Calculated properties

[r2SCAN meta-GGA] Cu2CdTiS4 in I-42m, #121: conduction-band effective mass = 0.85 m_0
[DFT-LDA] spinel hafnium(IV) nitride (remark: doubtful: it includes the strain energy of another functional's geometry): E_f = -1.99 eV/atom
[GGA-PBE] chalcostibite copper antimony disulfide in Pnma, #62, Sn_Sb, 1-in-8 replacement: lattice constant a = 6.150 angstrom, b lattice parameter = 3.849 angstrom, length of lattice vector c = 14.44 angstrom, ⟨dNN⟩ (dopant site, 3-fold coordination) = 2.674 angstrom, change in average atomic volume = 0.253 %
[GGA-PBEsol] Si4GeC in Pm, #6, Sb_Si (site 7 of 8), 1-in-24 replacement (remark: doubtful): energy of substitution = -0.18 eV